Computed values

formula; space group; system; method; remark; heat of formation [eV atom⁻¹]; expt.
MgZn4Te5; R3m; -; RPBE; doubtful: it includes the strain energy of another functional's geometry; -0.46; -
AgP2; P21/c, #14; -; SevenNet-l3i5 (machine-learned potential); -; -0.04; formation enthalpy -0.159 eV/atom (298 K)
Nb2TiC3; Immm, #71; -; DFT (PBE); -; -0.74; -
β-GaSe; -; -; PET-OMat-S (machine-learned potential); doubtful: it includes the strain energy of another functional's geometry; -0.57; GaSe (phase not stated): formation enthalpy -145 kJ/mol, or -0.7514 eV/atom (single crystal, 298.15 K, combustion and synthesis calorimetry)
PtIr2PdGe2Si2; Pm, #6; -; MACE-MPA-0 (machine-learned potential); -; -0.53; -
CsRbCd2F6; Fm-3m, #225; -; DFT (PBE); -; -2.45; -
In5P2AsSb2; R3m, #160; -; r2SCAN meta-GGA; -; -0.27; -
BAs; Fmm2, #42; freestanding sheet, 1 monolayer; DFT (PBE); doubtful: it includes the strain energy of another functional's geometry; 0.36; -
L1₁-ordered PtCu; -; -; DFT (PBE); -; -0.16; -
NaBiZr2O6; C2/m, #12; -; revPBE; doubtful: it includes the strain energy of another functional's geometry; -2.40; -
NiAgIn4; I422, #97; -; MACE-MPA-0 (machine-learned potential); -; -0.04; -
W3MoS4Te3Se; Pm; -; rev-vdW-DF2; -; -0.58; -
alpha-cristobalite SiO2; P41212; -; MS2; doubtful: it includes the strain energy of another functional's geometry; -2.92; formation enthalpy -909.5 kJ/mol (α-cristobalite, 298 K)
V2NbBC2; P3m1, #156; -; r2SCAN meta-GGA; -; -0.54; -
Si5GeN8; Pm; -; PET-OMat-S (machine-learned potential); -; -0.97; -
Ag2NiSn; P4/nmm; -; DFT (PBEsol); -; -0.05; -
Mg4SnGeSi2O12; P1, #1; -; rSCAN; doubtful: it includes the strain energy of another functional's geometry; -2.66; -
Mo3WTe8; -; freestanding sheet; DFT-LDA; -; -0.21; -
Sn2SiGeO8; Immm; -; SevenNet-0 (machine-learned potential); -; -1.84; -
GaAl5; C2/m; -; DFT (PBE); doubtful: it includes the strain energy of another functional's geometry; 0.01; -
KAg3; Pm-3m, #221; -; RPBE; -; 0.25; -
Al7BN8; P3m1, #156; -; DFT (PBE); -; -1.24; -
YScTaNbO8; P2, #3; -; WC; doubtful: it includes the strain energy of another functional's geometry; -3.24; -
CsErSe4; P4/nbm; -; MACE-MPA-0 (machine-learned potential); not the ground state; -1.18; -